crystal; space group; functional; net magnetic moment μ [Bohr magnetons per atom]
Cs4 Ge2 Ni1 O7; No. 2; r2SCAN; 0.0